r2SCAN predicts that Sn4S3Se (C2/m) has a ΔEf of -0.4 eV atom⁻¹.

MS-PBEl gives Cu2 Sn1 (No. 164) (remark: doubtful: the cell isn't fully relaxed) a ΔEf of 0.1 eV atom⁻¹.

MS2 gives Au2 Rh1 Sc1 (No. 139) a ΔEf of -0.7 eV atom⁻¹.

r2SCAN gives CsNa2Bi (Fm-3m) a ΔEf of -0.5 eV atom⁻¹.

r2SCAN predicts that Ag1 Au1 Y2 (No. 225) has a ΔEf of -0.6 eV atom⁻¹.

HSE06 gives Cu1 Hf5 (No. 123) a ΔEf of 0.0 eV atom⁻¹.

MACE-MPA-0+D3(BJ) (machine-learned potential) gives As4Te4SeS (P2/m) a ΔEf of -0.1 eV atom⁻¹.

optB86b-vdW predicts that Nb1 O4 Y1 (No. 13) has a ΔEf of -3.3 eV atom⁻¹.